DFT results

With PBEsol on HSE06 geometries, we obtain for Au on C's site in C (Fd-3m) (charge -1, spin 1, about C3v symmetry, nucleus: C with 4 C at 1.47 to 1.56 Å, 2.66 Å from the atom with the most spin, mean of 3 alike) an isotropic ¹³C hyperfine coupling a of -5.01 MHz, an axial ¹³C hyperfine coupling b (A∥ = a + 2b) of 0.39 MHz and a net spin on the atom (in its Voronoi cell) of 0.000 electrons. With hybrid DFT (HSE06), we obtain for vanadium at the Si position next to a H interstitial in 4H-SiC (4H polytype, charge -1, spin 1/2, on the hexagonal site of Si, about Cs symmetry, nucleus: C with 3 Si at 1.85 to 1.88 Å and 1 V at 1.97 Å, 1.97 Å from the atom with the most spin) (remark: a mean over unlike nuclei or directions) an isotropic ¹³C hyperfine coupling a of -18.0 MHz, an axial ¹³C hyperfine coupling b (A∥ = a + 2b) of -0.76 MHz, a net spin on the atom (in its Voronoi cell) of -0.028 electrons, a net s spin on the atom (in its PAW sphere) of -0.003 electrons and a net p spin on the atom (in its PAW sphere) of -0.024 electrons.